Mn3FeNi2 [P4/mmm], -1.5% biaxial strain in the (110) plane by SevenNet-l3i5 (machine-learned potential) (remark: doubtful: it relaxed to a cell whose proportions differ from the given one's by over 8%; without LO-TO splitting) → maximum zone-center phonon frequency (no LO-TO splitting) 271 cm^-1